CoErGe2 (space group Cmcm, no. 63) by r2SCAN -> V/N 17.1 Å3/atom
SrAu10Bi (space group Pmmm) by r2SCAN -> avg. Bader vol. (Sr) 18.9 Å^3, avg. Bader vol. (Au) 20.6 Å^3, avg. Bader vol. (Bi) 27.4 Å^3
TiCu2Tl2S4 (space group P42/mcm, no. 132) by r2SCAN -> dNN(Ti–S) 2.27 Å, dNN(Cu–S) 2.34 Å, dNN(Tl–S) 3.35 Å
AuPdTi2 (space group P4/mmm, no. 123) by r2SCAN -> abs(m_spin) on Ti (SOC) 0.73 μ_B
RbPuO(AsO4) (space group C2/c) by r2SCAN shifted to the HSE06 gap -> theoretical absorption onset relative to the band gap 0.42 eV, direct absorption onset at α = 10 μm⁻¹ 3.24 eV, direct absorption coefficient at 589 nm 0.00 per μm, maximum theoretical PV efficiency for a 0.5-micrometer-thick absorber (direct absorption only) 3.0 %
PCl5 (space group P4/n, no. 85) by r2SCAN+rVV10 shifted to the HSE06 gap -> direct absorption onset at α = 1 μm⁻¹ 4.00 eV, theoretical absorption onset relative to the band gap 0.83 eV, direct absorption onset at α = 10 μm⁻¹ 4.14 eV, direct absorption coefficient at 589 nm 0.00 per μm, maximum theoretical PV efficiency for a 0.5-micrometer-thick absorber (direct absorption only) 0.7 %
C12H15NO4 (space group P-1, no. 2) by r2SCAN+rVV10 -> hole effective mass mh* at 6° from [100] 5.8 m₀, mh* (13° from b) 24 m₀
BiYO4 (space group P21/c, no. 14) by r2SCAN -> modulus of rigidity (G) 57.0 GPa, tensile modulus 149 GPa, ν 0.30, crystal density 7.46 g/cm^3, K 121 GPa, universal elastic anisotropy index 1.3